barium manganese fluoride (Cmc2_1, #36), (0 1 0)-oriented surface, F termination above F and Ba
functional: r²SCAN+U
outer atoms move out from slab middle (F): -0.10 Å

KV4O10 (potassium vanadium oxide) (Cmcm, #63), (0 1 1)-oriented surface, V termination above 2 O, O, 3 O, 2 V, KO, O, V, O, O, O, O, V, O, KO, 2 V, 3 O, O, 2 O, V, V, 2 O, O and 3 O
functional: r2SCAN
outer atoms move out from slab middle (V): -0.05 Å

AsBe2P3Sn2 (C2, #5), (1 0 0)-oriented surface, a half-occupied layer of P termination above BeSn
functional: r2SCAN
outer atoms move out from slab middle (P): -0.03 Å

BiCa4OSb (I4mm, #107), (1 1 0)-oriented surface, a half-occupied layer of Ca termination above Ca2BiSbO
functional: r²SCAN+rVV10
outer atoms move out from slab middle (Ca): -0.26 Å

rhodonite (manganese metasilicate), (1 -1 1)-oriented surface, O (out of MnO2) termination above Mn (out of MnSiO2), O (out of MnO), Mn (out of MnO), SiO2 (out of MnSiO2), O, MnO (out of MnO2) and MnSiO
functional: r²SCAN+U
outer atoms move out from slab middle (O): -0.10 Å

Sr6ScGa(BO3)6 (R-3), (31-42) surface, ending in SrO (out of Sr2B3O4) over half a plane of O, half a plane of O, SrB3O3 (out of Sr2B3O4) and SrO
functional: r2SCAN
outer atoms move out from slab middle (O): 0.02 Å
outer atoms move out from slab middle (Sr): -0.18 Å

Zr-Au-In compound Zr2Au2In (P4/mbm, #127), (2 0 1)-oriented surface, Au termination above Zr
functional: r2SCAN
outer atoms move out from slab middle (Au): -0.16 Å

1T-SnSe2 (P-3m1), (0001) surface, ending in Se over Sn
functional: r²SCAN+rVV10
outer atoms move out from slab middle (Se): 0.00 Å

La-Ag-Sn compound La2AgSn2 (C2/m, #12), (0 0 1)-oriented surface, La termination above Sn
functional: r2SCAN
outer atoms move out from slab middle (La): -0.07 Å

C36H34N2NiO6 (P-1), (01-1) surface, ending in H over H (out of C2OH), H, CH, H, H (out of CH2), C2H (out of C3H2), C (out of CN), N (out of CN), CH (out of C3H2), CH (out of CH2), H, C, C2O (out of C2OH) and 3 H
functional: r²SCAN+rVV10
outer atoms move out from slab middle (H): -2.25 Å

Sc5Bi4Te (scandium bismuth telluride) (I4/m, #87), (3 1 0)-oriented surface, Sc5Bi4Te termination above Sc5Bi4Te
functional: r²SCAN+rVV10
outer atoms move out from slab middle (Sc): -0.21 Å
outer atoms move out from slab middle (Bi): 0.22 Å
outer atoms move out from slab middle (Te): 0.10 Å

barium metasilicate (C2/c, #15), (1 1 -1)-oriented surface, O (out of SiO) termination above O, Si (out of SiO) and O
functional: r2SCAN
outer atoms move out from slab middle (O): -0.17 Å

germanium difluoride (Pnma, #62), (1 1 0)-oriented surface, Ge termination above F
functional: r²SCAN+rVV10
outer atoms move out from slab middle (Ge): -0.47 Å

Mg-Al compound MgAl2 (I4_1/amd, #141), (1 0 3)-oriented surface, MgAl2 termination above MgAl2, pattern: 2 of 2 that end so
functional: r2SCAN
outer atoms move out from slab middle (Mg): -0.05 Å
outer atoms move out from slab middle (Al): -0.20 Å

SrCu2F8 (strontium copper fluoride) (I422, #97), (0 0 1)-oriented surface, a half-occupied layer of Cu termination above 4 F
functional: r2SCAN
outer atoms move out from slab middle (Cu): -1.07 Å

dittmarite-type KNiPO4·H2O, (1 0 0)-oriented surface, O termination above H
functional: r²SCAN+U
outer atoms move out from slab middle (O): -0.16 Å

FeAlF6 (iron aluminum fluoride) (R-3, #148), (01-12)-oriented surface, F termination above 2 F
functional: r²SCAN+U
outer atoms move out from slab middle (F): 0.00 Å

S5Sc5Se (C2/m, #12), (0 0 1)-oriented surface, a half-occupied layer of S termination above Sc, S and Sc
functional: r2SCAN
outer atoms move out from slab middle (S): -0.04 Å

rock salt neodymium bismuthide, (1 1 0)-oriented surface, NdBi termination above NdBi
functional: r²SCAN+rVV10
outer atoms move out from slab middle (Nd): -0.21 Å
outer atoms move out from slab middle (Bi): 0.17 Å

perovskite NdO3Ti, (0 1 0)-oriented surface, a half-occupied layer of NdO termination above O
functional: r²SCAN+U
outer atoms move out from slab middle (Nd): -0.30 Å
outer atoms move out from slab middle (O): -0.12 Å

CaMoO5Si (C2/c, #15), (1 1 0)-oriented surface, O termination above CaSiO
functional: r²SCAN+U
outer atoms move out from slab middle (O): -0.37 Å

Si2BP (I-42d), (101) surface, ending in half a plane of Si over P
functional: r2SCAN
outer atoms move out from slab middle (Si): -0.67 Å

ScGaO3 (scandium gallium oxide) (P6_3cm, #185), (10-10)-oriented surface, O termination above ScGaO, O and ScGaO3
functional: r2SCAN
outer atoms move out from slab middle (O): -0.01 Å

BiInTe2 (bismuth indium telluride) (R-3m, #166), (10-14)-oriented surface, BiInTe2 termination above BiInTe2
functional: r²SCAN+rVV10
outer atoms move out from slab middle (Te): -0.04 Å
outer atoms move out from slab middle (Bi): -0.23 Å
outer atoms move out from slab middle (In): -0.05 Å